Calculated properties

Co₂Cu₄AgAl (Pmm2, No. 25) by BEEF-vdW (remark: doubtful) => spin polarisation near the Fermi level -53.47 %
LaPdGa₂Al₄ (P4/mmm, No. 123), Cu_Pd, 1 in 4 by OFR2 (remark: doubtful: it includes the strain energy of another functional's geometry) => substitution energy 1.67 eV
α-NaSbS₂ (001) surface, 8.5 Å film by PBEsol+D3 => ionization potential 4.62 eV
Pb4Sn4S4TeSe3 (Cm) by DFT (r2SCAN) (remark: doubtful: the cells may differ in a second way, such as a distortion that only some of them made, so their differences needn't come from the stated change) => volume 28.1 Å³ per atom